According to HSE06, the Mn-Be pair (Mn(Ga)–Be(i)) in gallium nitride (GaN) (charge +2, spin 2, about Cs symmetry, nucleus: Ga with 4 N at 1.94 to 1.95 Å, 3.18 Å from the atom with the most spin, mean of 2 alike) has an e²qQ/h for ⁶⁹Ga of 3.55 MHz, an asymmetry parameter η of 0.70, a Voronoi spin population of the atom of 0.010 electrons, a s contribution to the site's PAW-sphere spin magnetisation of 0.003 electrons, a p contribution to the site's PAW-sphere spin magnetisation of 0.005 electrons and a d contribution to the site's PAW-sphere spin magnetisation of 0.002 electrons.
According to r²SCAN on HSE06 geometries, a Cd-for-Ga substitution (CdGa) in monoclinic Ga2O3 (charge +1, spin 1, on the Ga site with 6 O at a mean 2.00 Å, about Cs symmetry, nucleus: Ga with 4 O at 1.82 to 1.88 Å, 1.88 Å from the atom with the most spin, mean of 2 alike) has an e²qQ/h for ⁶⁹Ga of 15.5 MHz and a Voronoi spin population of the atom of -0.003 electrons.
According to DD-PBE0 on HSE06 geometries, the Ga-Na pair (GaMg–NaMg) in magnesium oxide (MgO) (charge -1, spin 1/2, about C2v symmetry, nucleus: Ga with 6 O at 2.08 to 2.29 Å, part of the defect and with the most spin) (remark: this charge is never the stable one; the sign means little, as η is near 1) has an e²qQ/h for ⁶⁹Ga of 4.78 MHz.
At the PBEsol on HSE06 geometries level, Mg on Zn's site next to W on In's site in InGaZnO4 (P2/m) (Ga and Zn ordered in rows, charge +1, spin 1, on the In site with 6 O at a mean 2.19 Å, about C1 symmetry, nucleus: Ga with 5 O at 1.86 to 2.16 Å, 3.6 Å from the atom with the most spin) (remark: sensitive to the k-mesh) shows an e²qQ/h for ⁶⁹Ga of 15.5 MHz and a Voronoi spin population of the atom of 0.002 electrons.
According to r²SCAN on HSE06 geometries, Ga on Hf's site next to N on O's site in HfZrO4 (Pc) (polar orthorhombic phase, Hf and Zr in alternate (001) planes, charge +3, spin 1/2, on the O site with 1 Hf and 2 Zr at a mean 2.11 Å, about C1 symmetry, nucleus: Ga with 4 O at 1.84 to 1.97 Å and 1 N at 1.93 Å, part of the defect, 1.93 Å from the atom with the most spin) has an e²qQ/h for ⁶⁹Ga of -32.1 MHz and a Voronoi spin population of the atom of 0.023 electrons.